DFT results

HSE predicts that K4LiPu3O8 (space group R-3m) has a computed electronic band gap of 0.60 eV.
r2SCAN+U predicts that Mg2VWO6 (space group P1) has a C45 of -3.4 GPa, a C46 of -1.6 GPa and a C56 of -4.6 GPa.
r²SCAN gives Y3IrAg2In3 (space group P-62m) a position of the reflectivity dip of 400 nm and a reflectance at the dip of 34 %.
r²SCAN predicts that Ti4PdAu (space group P4/mmm) has an average net Bader charge per Pd atom of -1.49 e and an average net Bader charge per Au atom of -1.39 e.
r2SCAN+rVV10 predicts that CaIn4SnSe8 (space group R3m) has a mean Bader basin volume V_Bader of Ca of 15.9 Å3, a mean Bader basin volume V_Bader of In of 19.1 Å3, a mean Bader basin volume V_Bader of Sn of 21.9 Å3 and a mean Bader basin volume V_Bader of Se of 35.2 Å3.
r2SCAN+rVV10 predicts that BaMn2Se3 (space group Cmcm) has a cell volume per atom of 24.7 Å³/atom.
r2SCAN+rVV10 shifted to the HSE06 gap predicts that CsCeSiS4 (space group Pnma) has a n_∞ of 1.99, an ε_inf of 3.97, a real part of the complex refractive index at 589 nm of 2.03, a long-wavelength refractive-index anisotropy of 0.047, a birefringence at 589 nm of 0.055 and an Abbe no. of 33.
r²SCAN predicts that Sc3MgZn8 (space group P3m1) has an optical absorption per unit volume of a small spherical particle in water between 400 and 700 nm of 20 μm²/μm³ and an optical absorption per unit volume of a small spherical particle in water between 700 and 1350 nm of 4.0 μm²/μm³.